Simulation summary

| Compound | Symmetry | Case | Functional | Remark | Result |
|---|---|---|---|---|---|
| La4Ni8AgAuSb6 | I-42m | - | r2SCAN | - | density 8.673 g cm⁻³; mean nearest-neighbour distance 2.670 Å; lattice constant a 6.278 Å; lattice parameter c 20.02 Å; average distance d_avg from Au to the 4 nearest atoms 2.531 Å; average distance d_avg from Ag to the 4 nearest atoms 2.550 Å |
| In3GaSb4 | P-4m2 | neutral In vacancy (site 1 of 2), 32-atom cell, from the pure elements | LDA | doubtful | formation enthalpy 1.92 eV |
| SrPtH₄ | Immm | - | r2SCAN | - | electron effective mass 0.30 mₑ |
| CaMg₅Pt₆ (010) | Cmmm | d_slab = 19.1 Å | HSE03 | doubtful: it includes the strain energy of another functional's geometry | γ_surf 1.49 J/m² |
| IrTe5 | C2/m | (010) surface, 4.1 Å film | HSE06 | - | workfunction 4.46 eV |
| TiSn4S5Se5 | Cm | sheet, 1 layer | rVV10 | - | E_form -0.45 eV/atom |
| BaPt₂Zn₂ (100) | I4/mmm | d_slab = 4.3 Å | r2SCAN | - | workfunction 3.41 eV |
| Co₄N | Pm3̄m | C(N), substituted fraction x = 1/8 | LDA | doubtful: it includes the strain energy of another functional's geometry | ΔE_sub 1.38 eV |
| Cs₄Co₂SeS₃F₂ | Cm | - | PBEsol | - | volume per atom 21.7 Å³ per atom |
| Pt₃Ni₂Al₃ | P4mm | - | r2SCAN | - | DOS within ~0.4 eV of EF 0.493 states/eV per atom |
| Sr2GeAsSb | P-1 | (010) surface, 14.0 Å film | r2SCAN | - | γ_surf 0.28 J/m² |
| RhAuIn₄ (101) | P4/mmm | d_slab = 7.4 Å | BLYP | doubtful | DOS within ~0.2 eV of EF 0.522 states/eV per atom |
| CdZn₄S₅ (100) | Imm2 | d_slab = 7.7 Å | TM | - | electron affinity (EA) 3.71 eV |
| Ti₂TaNb₃Mn₆ | I4mm | - | MACE-MPA-0 (machine-learned potential) | - | GH 83.78 GPa; Young's modulus E in the Hill approximation 223.7 GPa; max. Γ phonon freq. (computed cell) 286.6 cm-1; energy relative to the composition-weighted average of TiNb₂Mn₃ and TiTa₂Mn₃ in their P4/mmm forms -1.317 meV atom⁻¹; Poisson's ratio (Hill) 0.335; longitudinal sound speed in the polycrystalline material 6.227 km/s |
| Sr₂Pd (001) | Pnma | d_slab = 9.6 Å | r2SCAN+SOC | - | workfunction 2.40 eV |
| Ge₁₅Si | P1 | V(Ge)⁰ (site 11 of 15), supercell of 32 atoms | r2SCAN | - | average outward relaxation of the first-neighbor shell around the defect -0.125 Å; largest displacement of a host atom 0.372 Å |